Computed values

Q: What does r2SCAN meta-GGA give for Pd-for-Cu substitution at the (211) twin boundary in θ-CuAl$_{2}$ (Cu substitutional site, 0.7 Å off the boundary plane, 1 solute/0.74 nm²) (remark: not checked against measurements)?
A: The segregation energy relative to a substitutional site in bulk CuAl$_{2}$ (negative = favorable segregation) is 0.05 eV.

Task: estimate the r2SCAN meta-GGA result for Si substituting for Cu at the metastable form of the coincidence interface of Al-terminated θ-CuAl2(001) with N-terminated WC-type TaN(0001) (one solute atom per 1.08 nm², matched at 3:15 surface cells, rotated by 15°, TaN strained by 0.1% and -3.7%) (remark: not checked against measurements; an idealized interface, with no sites tried inside the TaN; the clean interface may be only metastable; a lower structure may exist).
Answer: impurity segregation energy at the most favourable site with respect to a substitutional lattice site in bulk CuAl$_{2}$ (negative = exothermic) -0.48 eV